First-principles data

According to DD-PBE0 on HSE06 geometries, Au on Si's site next to interstitial C in diamond cubic Si in Fd-3m (charge 0, spin 3/2, about Cs symmetry, nucleus: Au with 5 Si at 2.48 to 2.64 Å, part of the defect, 3.57 Å from the atom with the most spin) (remark: transition-metal guests' couplings missed their lab check; a state with opposed spins is lower; the ground state is unsure; the orbital term is left out, and may be large) has an isotropic hyperfine parameter a for ¹⁹⁷Au of -8.95 MHz and an axial hyperfine constant b of the ¹⁹⁷Au nucleus (where A∥ = a + 2b) of -5.28 MHz.

At the r2SCAN+rVV10 level, a free-standing (101) film of 6 cation layers cut from polar orthorhombic (Pca21) Hf0.5Zr0.5O2 (polar axis c, Hf and Zr in alternate planes, 1×2 cell, with 1 × (O²⁻ added on the positive face and O²⁻ taken off on the negative face) per 74 Å² cell) (remark: not checked against measurements; the k-mesh can miss a band edge) shows an IP of the P+ surface of 6.74 eV, an ionisation potential at the negatively polarised face of 6.16 eV, an EA of the positively polarized surface of 2.84 eV, an EA (negative polar face) of 2.26 eV and a theoretical VBM–CBM gap (counting any surface states) of 3.89 eV.